Task: estimate the optB88-vdW result for the (100) surface of SrMg2PtGe [I4mm] (6.6 Å film).
Answer: electronic density of states near the Fermi level (within about 0.2 eV) 0.591 states/eV per atom

Q: What does HSEsol give for a thin film exposing the (110) face of intermetallic TiNiCuAl (thickness ≈ 8 Å, Ir substituted for the outermost Al)?
A: The electronic density of states near the Fermi level (within about 0.2 eV) is 0.532 states/eV per atom.

Q: What does DFT (PBEsol) give for the (010) surface of Pt3SSe3Te2 [Cm] (7.8 Å film)?
A: The electronic density of states near the Fermi level (within about 0.2 eV) is 0.509 states/eV per atom.

Task: estimate the hybrid DFT (HSE06) result for intermetallic NbIr(101) surface [P4/mmm, tetragonal] (6.9 Å thick film) (remark: doubtful: the cells may differ in a second way, such as a distortion that only some of them made, so their differences needn't come from the stated change).
Answer: electronic density of states near the Fermi level (within about 0.2 eV) 0.676 states/eV per atom

Q: What does DFT (PBEsol) give for intermetallic Ta₂Co₃Cu₃(010) surface [Cm, monoclinic] (3.6 Å thick film)?
A: The electronic density of states near the Fermi level (within about 0.2 eV) is 0.805 states/eV per atom, the electron spin polarization in an energy window around EF is -40.28 % and the largest local magnetic moment (spin contribution) is 1.319 Bohr magnetons.

Q: What does mBEEF give for the (11-20) surface of LiCaSn [P-6m2] (4.9 Å film)?
A: The electronic density of states near the Fermi level (within about 0.2 eV) is 0.445 states/eV per atom.

Q: What does HSE12s give for an ultrathin sheet of NbGeTe₄ [Cmc2₁, orthorhombic] (1L)?
A: The electronic density of states near the Fermi level (within about 0.2 eV) is 0.364 states/eV per atom.

Task: estimate the r2SCAN+D3(BJ) result for intermetallic TiTaW(11-20) surface [P3m1, trigonal] (4.5 Å thick film).
Answer: electronic density of states near the Fermi level (within about 0.2 eV) 1.501 states/eV per atom